Computed values

Task: estimate the harmonic transition-state theory on RPBE//rev-vdW-DF2 result for Mo(CO)2(NO)(ads) → Mo(CO)2(ads) + NO(ads) on Mo(110) (remark: the barrier may be far too high, as the path may not begin at the reactant's lowest pose; no saddle, as the path falls straight to the products).
Answer: log10 k$_{fwd}$ (s⁻¹) at 200 °C 7.7, log10 k$_{fwd}$ (s⁻¹) at 300 °C 8.5, log10 k$_{fwd}$ (s⁻¹) at 400 °C 9.1 and lg(k$_{rev}$/s⁻¹) at 300 °C, site-normalised, unit coverages 8.8

Q: What does harmonic transition-state theory on r2SCAN+rVV10//rev-vdW-DF2 give for the reaction CH3OH* → CH3* + OH* on Si-terminated NbSi2(10-12) (remark: the same calculation in rev-vdW-DF2 missed its lab check on barriers; a structure isn't fully relaxed; a lower path, on which other bonds change too, may exist)?
A: The log10 k$_{fwd}$ (s⁻¹) at 200 °C is 6.9, the log10 k$_{fwd}$ (s⁻¹) at 300 °C is 8.1, the log10 k$_{fwd}$ (s⁻¹) at 400 °C is 9.0, the lg(k$_{rev}$/s⁻¹) at 300 °C, site-normalised, unit coverages is -10.5 and the common logarithm of the reaction probability per molecule striking the surface from the gas at 300 °C is -2.6.

Task: estimate the harmonic transition-state theory on rev-vdW-DF2 result for the reaction Mo(C$_6$H$_6$)* → Mo* + C$_6$H$_6$* on Si-terminated Mo$_3$Si(110) (remark: this method missed its lab check on barriers; a much lower path may exist; DFT didn't follow the whole path).
Answer: log10 k$_{fwd}$ (s⁻¹) at 200 °C -14.0, log10 k$_{fwd}$ (s⁻¹) at 300 °C -9.6, log10 k$_{fwd}$ (s⁻¹) at 400 °C -6.4 and lg(k$_{rev}$/s⁻¹) at 300 °C, site-normalised, unit coverages 5.1

Q: What does harmonic transition-state theory on r2SCAN+rVV10//rev-vdW-DF2 give for CHNH$_2$* → CHNH* + H* on Ru(10$\bar{1}$1) (remark: the same calculation in rev-vdW-DF2 missed its lab check on barriers)?
A: The log10 k$_{fwd}$ (s⁻¹) at 200 °C is 7.3, the log10 k$_{fwd}$ (s⁻¹) at 300 °C is 8.3, the log10 k$_{fwd}$ (s⁻¹) at 400 °C is 9.0 and the lg(k$_{rev}$/s⁻¹) at 300 °C, site-normalised, unit coverages is -0.4.

Q: What does harmonic transition-state theory on r2SCAN+rVV10//rev-vdW-DF2 give for the reaction CH2CCCHCHCHCO* → CH2CCCHCHCHC* + O* on Rh(211) (remark: the same calculation in rev-vdW-DF2 missed its lab check on barriers; the slab's lower magnetic state isn't used)?
A: The log10 k$_{fwd}$ (s⁻¹) at 200 °C is 4.0, the log10 k$_{fwd}$ (s⁻¹) at 300 °C is 5.5, the log10 k$_{fwd}$ (s⁻¹) at 400 °C is 6.6 and the lg(k$_{rev}$/s⁻¹) at 300 °C, site-normalised, unit coverages is 0.9.

Q: What does harmonic transition-state theory on optB88-vdW//rev-vdW-DF2 give for the reaction Mo(NH2)F6* → Mo(NH2)F5* + F* on Mo/N-terminated β-Mo2N(001) (remark: the same calculation in rev-vdW-DF2 missed its lab check on barriers; the program warned about an electronic state)?
A: The log10 k$_{fwd}$ (s⁻¹) at 200 °C is 12.5, the log10 k$_{fwd}$ (s⁻¹) at 300 °C is 12.7, the log10 k$_{fwd}$ (s⁻¹) at 400 °C is 12.8 and the lg(k$_{rev}$/s⁻¹) at 300 °C, site-normalised, unit coverages is 3.4.

Task: estimate the harmonic transition-state theory on rev-vdW-DF2 result for Al(CH$_3$)Cl* dissociation into AlCl* and CH$_3$* on W(110) (remark: this method missed its lab check on barriers; a bond is so stretched that an adsorbate may be little more than its pieces; the barrier may be far too high, as the path may not begin at the reactant's lowest pose).
Answer: log10 k$_{fwd}$ (s⁻¹) at 200 °C 6.0, log10 k$_{fwd}$ (s⁻¹) at 300 °C 7.1 and log10 k$_{fwd}$ (s⁻¹) at 400 °C 7.8

Q: What does harmonic transition-state theory on r2SCAN+rVV10//rev-vdW-DF2 give for CH$_3$C(CH)N* dissociation into CH$_3$CN* and CH* on Ni(111) (remark: the same calculation in rev-vdW-DF2 missed its lab check on barriers)?
A: The log10 k$_{fwd}$ (s⁻¹) at 200 °C is 1.7, the log10 k$_{fwd}$ (s⁻¹) at 300 °C is 3.7, the log10 k$_{fwd}$ (s⁻¹) at 400 °C is 5.2 and the lg(k$_{rev}$/s⁻¹) at 300 °C, site-normalised, unit coverages is 2.9.

Task: estimate the harmonic transition-state theory on RPBE//rev-vdW-DF2 result for SiH$_3$Cl* → SiH$_2$Cl* + H* on Ru/Si-terminated RuSi(110) with the CsCl structure (remark: it probably has a faster way to split).
Answer: log10 k$_{fwd}$ (s⁻¹) at 200 °C 9.9, log10 k$_{fwd}$ (s⁻¹) at 300 °C 10.5, log10 k$_{fwd}$ (s⁻¹) at 400 °C 11.0, lg(k$_{rev}$/s⁻¹) at 300 °C, site-normalised, unit coverages 10.0 and common logarithm of the reaction probability per molecule striking the surface from the gas at 300 °C 0.0

Task: estimate the harmonic transition-state theory on RPBE//rev-vdW-DF2 result for the TiBr$_4$* + AlI$_2$* ⟶ AlBrI$_2$* + TiBr$_3$* step at the Al-terminated γ-TiAl (110) slab (remark: may include the slab's own magnetism; further bonds break past the saddle).
Answer: log10 of the forward rate coefficient in s⁻¹ per surface site at 200 °C, for unit coverages of the reactants 8.3, log10 of the forward rate coefficient in s⁻¹ per surface site at 300 °C, for unit coverages of the reactants 9.1, log10 of the forward rate coefficient in s⁻¹ per surface site at 400 °C, for unit coverages of the reactants 9.6 and lg(k$_{rev}$/s⁻¹) at 300 °C, site-normalised, unit coverages 9.8

Task: estimate the harmonic transition-state theory on rev-vdW-DF2 result for *Al(CH3)2 + *RuF5 → *Al(CH3)2F + *RuF4 on Al-terminated RuAl(100) (remark: this method missed its lab check on barriers; a lower minimum lies just before the saddle).
Answer: log10 of the forward rate coefficient in s⁻¹ per surface site at 200 °C, for unit coverages of the reactants 9.6, log10 of the forward rate coefficient in s⁻¹ per surface site at 300 °C, for unit coverages of the reactants 10.3 and log10 of the forward rate coefficient in s⁻¹ per surface site at 400 °C, for unit coverages of the reactants 10.8

Q: What does harmonic transition-state theory on RPBE//rev-vdW-DF2 give for CH$_3$CH$_2$CH$_2$* → CH$_3$CH$_2$CH* + H* on Co(0001)?
A: The log10 k$_{fwd}$ (s⁻¹) at 200 °C is 9.4, the log10 k$_{fwd}$ (s⁻¹) at 300 °C is 10.1, the log10 k$_{fwd}$ (s⁻¹) at 400 °C is 10.6 and the lg(k$_{rev}$/s⁻¹) at 300 °C, site-normalised, unit coverages is 7.4.

Q: What does harmonic transition-state theory on rev-vdW-DF2 give for the reaction Ta(N(CH3)2)2* → Ta(CH3NCH2)(N(CH3)2)* + H* on Si-terminated TaSi2(10-12) (remark: this method missed its lab check on barriers; the barrier may be too low, as DFT didn't follow the whole path)?
A: The log10 k$_{fwd}$ (s⁻¹) at 200 °C is 1.2, the log10 k$_{fwd}$ (s⁻¹) at 300 °C is 3.1, the log10 k$_{fwd}$ (s⁻¹) at 400 °C is 4.5 and the lg(k$_{rev}$/s⁻¹) at 300 °C, site-normalised, unit coverages is 3.0.

Q: What does harmonic transition-state theory on r2SCAN+rVV10//rev-vdW-DF2 give for the H-elimination step BHN(C(CH$_3$)(NCH$_3$))(CH$_3$)(ad) → BN(C(CH$_3$)(NCH$_3$))(CH$_3$)(ad) + H(ad) on Ir(111) (remark: the same calculation in rev-vdW-DF2 missed its lab check on barriers)?
A: The log10 k$_{fwd}$ (s⁻¹) at 200 °C is 13.0, the log10 k$_{fwd}$ (s⁻¹) at 300 °C is 13.1, the log10 k$_{fwd}$ (s⁻¹) at 400 °C is 13.1 and the lg(k$_{rev}$/s⁻¹) at 300 °C, site-normalised, unit coverages is 6.8.

Task: estimate the harmonic transition-state theory on r2SCAN+rVV10//rev-vdW-DF2 result for the reaction Al(CH3CH(CH2)CH3)3* → Al(CH3CH(CH2)CH3)2* + CH3CH(CH2)CH3* on Al-terminated θ-CuAl2(001) (remark: the same calculation in rev-vdW-DF2 missed its lab check on barriers; no saddle, as the path falls straight to the products).
Answer: log10 k$_{fwd}$ (s⁻¹) at 200 °C 10.9, log10 k$_{fwd}$ (s⁻¹) at 300 °C 11.2, log10 k$_{fwd}$ (s⁻¹) at 400 °C 11.3, lg(k$_{rev}$/s⁻¹) at 300 °C, site-normalised, unit coverages 9.4 and common logarithm of the reaction probability per molecule striking the surface from the gas at 300 °C 0.0

Q: What does harmonic transition-state theory on r2SCAN+rVV10//rev-vdW-DF2 give for cleavage of hydrogen from surface-bound SiHCl$_2$, with SiCl$_2$ and H both staying adsorbed, on tetragonal MoSi$_2$(112) terminated by silicon (remark: the same calculation in rev-vdW-DF2 missed its lab check on barriers)?
A: The log10 k$_{fwd}$ (s⁻¹) at 200 °C is 5.2, the log10 k$_{fwd}$ (s⁻¹) at 300 °C is 6.4, the log10 k$_{fwd}$ (s⁻¹) at 400 °C is 7.3 and the lg(k$_{rev}$/s⁻¹) at 300 °C, site-normalised, unit coverages is 3.9.